DFT results

r2SCAN+rVV10 run on high-temperature barium metagermanate (001) surface finished: semilocal electron affinity = 1.48 eV, semilocal ionisation energy = 5.83 eV
r2SCAN+rVV10 run on Sr3Ge2B6O16 (011) surface (P-1, triclinic) finished: semilocal electron affinity = 1.77 eV, semilocal ionisation energy = 7.09 eV
r2SCAN+rVV10 run on AgBi5Nb4O18 (Cm), (010) surface (remark: from the mean of two faces 1.7 eV apart) finished: semilocal electron affinity = 3.27 eV, semilocal ionisation energy = 5.59 eV
r2SCAN+rVV10 run on ZnBiO3 (11-20) surface (R3, rhombohedral) (remark: from the mean of two faces 0.4 eV apart) finished: semilocal electron affinity = 5.15 eV, semilocal ionisation energy = 5.95 eV
r2SCAN+rVV10 run on In4CdSb4Se (11-20) surface (R3m, rhombohedral) finished: semilocal electron affinity = 4.45 eV, semilocal ionisation energy = 4.64 eV
r2SCAN+rVV10 run on rhombohedral AlBiO3 (11-20) surface (R3c, rhombohedral) (remark: a learned potential puts a cut that couldn't be used 0.36 J/m² lower) finished: semilocal electron affinity = 3.00 eV, semilocal ionisation energy = 6.43 eV
r2SCAN+rVV10 run on MgCd2ZnTe4 (I-4), (110) surface finished: semilocal electron affinity = 4.03 eV, semilocal ionisation energy = 5.68 eV
r2SCAN+rVV10 run on AlInO3 (10-10) surface (P63/mmc, hexagonal) finished: semilocal electron affinity = 3.23 eV, semilocal ionisation energy = 6.27 eV
r2SCAN+rVV10 run on Bi3InTa4O16 (P1), (001) surface (remark: from the mean of two faces 0.4 eV apart) finished: semilocal electron affinity = 2.67 eV, semilocal ionisation energy = 6.03 eV
r2SCAN+rVV10 run on RhSc3O6 (0001) surface (R-3, rhombohedral) finished: semilocal electron affinity = 2.62 eV, semilocal ionisation energy = 4.90 eV
r2SCAN+rVV10 run on ordered Ga0.5Al0.5N (100) surface (Pna21, orthorhombic) finished: semilocal electron affinity = 2.62 eV, semilocal ionisation energy = 6.21 eV
DFT-r2SCAN run on Ba2OBr2 (Ibam), (010) surface finished: semilocal electron affinity = 1.64 eV, semilocal ionisation energy = 5.38 eV
r2SCAN+rVV10 run on AlAsSe3 (010) surface (Cmc21, orthorhombic) finished: semilocal electron affinity = 4.37 eV, semilocal ionisation energy = 5.53 eV
r2SCAN+rVV10 run on cadmium phosphorus triselenide (Cd2P2Se6) (R-3, rhombohedral), (0001) surface finished: semilocal electron affinity = 4.29 eV, semilocal ionisation energy = 6.00 eV
DFT-r2SCAN run on Ba2SeO5 (100) surface (I4mm, tetragonal) (remark: a learned potential puts a cut that couldn't be used 0.15 J/m² lower) finished: semilocal electron affinity = 3.12 eV, semilocal ionisation energy = 5.87 eV
r2SCAN+rVV10 run on Si3As4 (P-43m), (100) surface finished: semilocal electron affinity = 4.55 eV, semilocal ionisation energy = 5.16 eV
r2SCAN+rVV10 run on Sn2As2Te5 (0001) surface (P-3m1, trigonal) finished: semilocal electron affinity = 4.45 eV, semilocal ionisation energy = 4.60 eV
r2SCAN+rVV10 run on ordered Ga0.75Al0.25N (001) surface (Pm, monoclinic) finished: semilocal electron affinity = 3.11 eV, semilocal ionisation energy = 6.13 eV
r2SCAN+rVV10 run on ZrFeF6 (01-12) surface (R-3, rhombohedral) finished: semilocal electron affinity = 3.88 eV, semilocal ionisation energy = 5.07 eV
r2SCAN+rVV10 run on Ba2YInSe5 (Cmc21), (010) surface finished: semilocal electron affinity = 4.45 eV, semilocal ionisation energy = 6.03 eV
r2SCAN+rVV10 run on aluminium monosulfide (AlS) (P63/mmc, hexagonal), (0001) surface finished: semilocal electron affinity = 4.31 eV, semilocal ionisation energy = 5.87 eV
DFT-r2SCAN run on Sc2GeO5 (100) surface (C2/c, monoclinic) (remark: about 0.8 eV more on a face of like energy) finished: semilocal electron affinity = 1.94 eV, semilocal ionisation energy = 6.91 eV
r2SCAN+rVV10 run on Cs2GeI4 (001) surface (I4/mmm, tetragonal) (remark: the crystal distorts in a learned potential) finished: semilocal electron affinity = 3.16 eV, semilocal ionisation energy = 4.10 eV
r2SCAN+rVV10 run on BeGeN2 (010) surface (Pna21, orthorhombic) finished: semilocal electron affinity = 2.37 eV, semilocal ionisation energy = 6.44 eV